DFT results

r2SCAN+rVV10 gives MoO2Cl2 adsorbed on a full inhibitor layer of aniline (bound by aniline → C6H6N* + ½ H2; 1.9 per nm²) on clean ruthenium (0001) surface (1.57 nm² cell) a closest Mo···Ru contact, Mo of the molecule to Ru of the surface of 2.64 Å, a precursor Mo height above the top non-hydrogen atom of the undisturbed layer of 0.0 Å and a Q_Bader(adsorbate) of -1.12 e.
LDA on r2SCAN+rVV10 geometries predicts that the 180° domain wall on (10-10) in wurtzite BN (the zigzag inversion boundary IDB*, at -4% biaxial strain across the polar axis) (remark: not checked against measurements; the path didn't fully converge) has an energy barrier for domain-wall motion by one step, per unit area of 1869.0 mJ/m².
r2SCAN-D4//ωB97X-D3(BJ) gives the HfCl(NH₂)₂ + Cl⁺ + 2e⁻ channel in the electron ionization of gas-phase HfCl₂(NH₂)₂ (remark: not checked against measurements) a thermochemical reaction threshold ΔE(0 K) of 18.38 eV.
transition-state theory on r2SCAN+rVV10 gives the reaction Ge-H* + PCl3 → Ge-Cl* + PHCl2 on Si0.5Ge0.5(100)-(2×1), with one H on each dimer atom (1.22 nm² cell, gas at 10 Pa) (remark: this method missed its lab check on sticking probabilities; a lower path may exist; one random arrangement of the alloy) an Arrhenius activation energy E_a with the adsorbed state as initial state, T = 250 °C of 1.17 eV, a log10 of the first-order pre-exponential factor for reaction of the adsorbed species in s⁻¹ at 250 °C of 12.0, a log10 of the first-order rate constant for reaction of the adsorbed species, in s⁻¹, at 250 °C of 0.7, a decadic logarithm of the reverse reaction rate constant, k in s⁻¹, at 250 °C of -2.7 and a decadic logarithm of the reaction probability per incident molecule at 250 °C of -13.0.
rev-vdW-DF2//r2SCAN+rVV10 gives the etch step *Zr + *OH + HBr(g) → *Zr-Br + H2O(g) (HBr turning OH into H2O; once the site has reacted with 1 HBr) on ZrO₂(1̄11) (monoclinic phase, bare surface) (1.33 nm² cell) (remark: not checked against measurements) an activation energy from the adsorbed state of 0.06 eV, an apparent activation barrier relative to the separated reactants of -0.30 eV, a backward barrier from the adsorbed product state of 0.39 eV and an effective activation energy E_a,eff (largest uphill climb from any state to a later one, desorption included) of 0.42 eV.
DFT-HSE06 gives wurtzite AlN doped with 16.7% Er on the cation sites (stress-free, one quasi-random Al40Er8N48 cell) a √(C_33^D/ρ) of 8.28 km s⁻¹.
ωB97M(2)//PBE0-D3(BJ) predicts that the gas-phase reaction [SrH2]2 → 2 SrH2 (remark: not checked against measurements) has an enthalpy of dissociation at 298 K of 241.1 kJ/mol.
ωB97M-V//ωB97X-D3(BJ) gives the gas-phase dissociative electron attachment e⁻ + Ta(NtBu)(NEt2) → Ta(NtBu)⁻ + NEt2 (remark: not checked against measurements) a thermochemical reaction threshold ΔE(0 K) of 3.26 eV.
HSE06 on r2SCAN geometries predicts that an In atom (with a share of the trapped electrons; neighbours O at 2.19, 2.28, 2.39 and 2.47 Å; nearest metal In at 2.80 Å; 2.52 Å from the defect) at interstitial H (charge -1; as a hydroxyl; nearest metals Zn at 2.2 Å, In at 2.5 Å, In at 2.6 Å, Ga at 2.7 Å and Zn at 2.7 Å) in amorphous In-Ga-Zn-O (In:Ga:Zn = 2:2:1) (remark: such values missed their lab check, which had only other elements; a learned potential made the glass; metals trap two of the electrons, and in HSE06 such forms are almost never as stable as charge +1; includes a lasting rearrangement of the glass; the sign means little, as η is near 1) has a nuclear quadrupole interaction constant C_Q(¹¹⁵In) of 293 MHz and an electric-field-gradient (EFG) asymmetry η of 0.91.
ωB97X-D3(BJ) predicts that the product complex of the gas-phase ligand exchange RhF6 + AlH3 → RhHF5 + AlH2F (quartet) has an entropy minus the summed entropies of the isolated reactants, all at 1 bar and 298 K of -109.0 J/(mol K), a fluorine–aluminum interatomic distance (shorter additional reactant–reactant bond) of 1.75 Å, a bond order (Mayer) of the shorter extra fluorine–aluminum bond joining the two reactants of 0.72, a length of the longer additional bond between the reactants (F-Al) of 1.88 Å, a Mayer BO (F-Al, longer additional reactant–reactant bond) of 0.50 and a Hirshfeld fragment charge (first reactant) of -0.46 e.
ωB97M-V//r2SCAN+rVV10 gives an inhibitor layer of imidazole (bound by imidazole → imidazole*) on amorphous SiO₂ surface with an OH density of 4.1 nm⁻² (1.45 nm² cell) (remark: r2SCAN+rVV10 missed its lab check on layers' densities and losses; one patch of a glass that a learned potential made; the slab has a lower form; this layer may not form) a differential adsorption reaction energy per molecule, 4.1 → 4.8 molecules/nm² (negative = exothermic) of -0.84 eV and a differential adsorption reaction energy per molecule, 4.8 → 5.5 molecules/nm² (negative = exothermic) of -0.09 eV.
one-shot HSE06 on r2SCAN+rVV10 orbitals and geometries gives a free-standing rutile (P42/mnm) TiO₂(101) slab with 6 cation layers (2×1 cell, with 2 HF taken up on each face per 50 Å² cell) (remark: this method missed its lab check; sensitive to the arrangement of H; the k-mesh can miss a band edge) an IP (bulk VBM, average of both sides) of 8.39 eV.